DFT results

Compound, Symmetry, Method, Magnetic moment [Bohr magnetons per atom]
Hf3Co2Cu, "P4/mmm, No. 123", r²SCAN, 0.24
LaCoP, "I41md, No. 109", r²SCAN, 0.34
CuNiTeO6, "P42nm, No. 102", r2SCAN+U, 0.00
V3SI7, "Cm, No. 8", r2SCAN+U+rVV10, 0.55